Computed values

crystal  symmetry  functional  ΔE relative to the rutile structure [meV per atom]
trigonal TiO2  P3_121, no. 152  PBE  5.15
alpha-quartz GeO2  P3221  MACE-MPA-0 (machine-learned potential)  -6.74